Simulation summary

## SrYIr4 in F-43m
PBEsol results
remark: doubtful
electron-phonon coupling strength λ: 1.820
electron mean free path at 300 K: 1.359 nm

## tantalum silicide (TaSi) in P2₁3
r2SCAN results
electron-phonon coupling strength λ: 0.344
electron mean free path at 300 K: 8.543 nm

## hexagonal close-packed Ti, -1.6% strain applied along the [1-100] axis
r2SCAN results
electron-phonon coupling strength λ: 0.581
electron mean free path at 300 K: 2.837 nm
measured: unstrained Ti (hcp, P63/mmc): electron–phonon coupling constant 0.38

## MoNiGa intermetallic in Imma
r2SCAN results
electron-phonon coupling strength λ: 0.353
electron mean free path at 300 K: 5.274 nm